Computed values

orthorhombic LuNi₅Sn (space group Pnma, orthorhombic); r2SCAN; field gradient Vzz (Lu) 9.98 ×10²¹ V/m²; field gradient's asymmetry (Lu) 0.07; quadrupole coupling size (Lu) 842 MHz; highest NQR line (Lu) 180 MHz; field gradient Vzz (Sn) -7.24 ×10²¹ V/m²; field gradient's asymmetry (Sn) 0.88
orthorhombic Rh₅CuAl₆ (space group Immm, orthorhombic); r2SCAN; elastic constant (C11) 345 GPa; elastic constant (C12) 149 GPa; elastic constant (C13) 100 GPa; elastic constant (C22) 312 GPa; elastic constant (C23) 146 GPa; elastic constant (C33) 342 GPa
Mg4Ag2Ga5 (space group P2/m); r2SCAN; absorption of a small sphere in water (400 to 700 nm) 8.3 μm²/μm³; absorption of a small sphere in water (700 to 1350 nm) 1.6 μm²/μm³
cubic PrRu₄Sb₁₂ (space group Im3̄, cubic); r2SCAN; volume 23.9 Å³ per atom
monoclinic Ti₄OS₈Cl₆ (space group C2/c, monoclinic); r²SCAN+rVV10 shifted to the HSE06 gap; calculated onset above band gap 0.10 eV; onset of direct absorption at 10 per μm 3.27 eV; direct absorption at 589 nm 0.00 per μm; efficiency of an ideal solar cell 0.5 μm thick by direct absorption 6.3 %
monoclinic LiLa₂US₆ (space group P2₁/c, monoclinic); r2SCAN; volume 23.7 Å³ per atom
tetragonal Sc₅Mg₄Cu (space group P4/mmm, tetragonal); r2SCAN; field gradient Vzz (Cu) -0.50 ×10²¹ V/m²; field gradient's asymmetry (Cu) 0.00; quadrupole coupling size (Cu) 2.65 MHz; highest NQR line (Cu) 1.32 MHz
Co2Se3S (space group C2/m); r²SCAN+rVV10; states at the Fermi level per eV per atom of its element (Co 3d) 0.71; states at the Fermi level per eV per atom of its element (Se 4p) 0.48; states at the Fermi level per eV per atom of its element (S 3p) 0.48
trigonal TcBe₈Al₃ (space group P3m1, trigonal); r2SCAN; states at the Fermi level 0.21 per eV per atom
trigonal Ra₃CaTa₂O₉ (space group P3̄m1, trigonal); r2SCAN; mean Bader basin volume (Ra) 25.1 Å³; mean Bader basin volume (Ca) 11.0 Å³; mean Bader basin volume (Ta) 9.1 Å³; mean Bader basin volume (O) 13.7 Å³
hexagonal MoCrGaC (space group P6̄m2, hexagonal); r2SCAN; elastic constant (C11) 314 GPa; elastic constant (C12) 110 GPa; elastic constant (C13) 117 GPa; elastic constant (C33) 304 GPa; elastic constant (C44) 113 GPa
Ca2Ir2In (space group C2/c); r2SCAN; mean interband ε2 from 800 to 2500 nm 22
orthorhombic TaNiRuIr (space group Pmmm, orthorhombic); r2SCAN; calculated band gap with spin-orbit coupling 0.00 eV
monoclinic Ba₈Au₂In (space group C2/m, monoclinic); r2SCAN; states at Fermi level with spin-orbit coupling 0.88 per eV per atom
Y2PdPtIn4 (space group Amm2); r2SCAN; interband ε2 (3 eV) 12; interband ε2 (5 eV) 7.2
monoclinic RbVF₄·2H₂O (space group C2/c, monoclinic); r²SCAN+U; mean Bader basin volume (Rb) 26.3 Å³; mean Bader basin volume (V) 7.9 Å³; mean Bader basin volume (O) 17.3 Å³; mean Bader basin volume (H) 1.5 Å³; mean Bader basin volume (F) 16.2 Å³